Computed values

r2SCAN gives enargite-type copper(I) tetrathiophosphate (species: H2O, start: crystal) a −ΔE_rxn for H₂O uptake of 0.64 eV per molecule and a H₂O uptake by weight in the first reaction step of 0.0 %.